DFT results

At the vdW-DF-cx level, LuCuGe (P63/mmc) (remark: doubtful: it includes the strain energy of another functional's geometry) shows a heat of formation of -0.64 eV atom⁻¹.